baddeleyite-type hafnium dioxide, interstitial Co ($\mathrm{Co_{i}}$), net spin 1 μB at charge -2 and 0 μB at charge -3 | DFT-HSE06 (remark: one charge is never the lowest (negative U); may be a broken-symmetry spin state; the host also self-traps holes; such values missed their lab check) | luminescence band width at 0 K for capture of a hole by the defect with charge -3 0.45 eV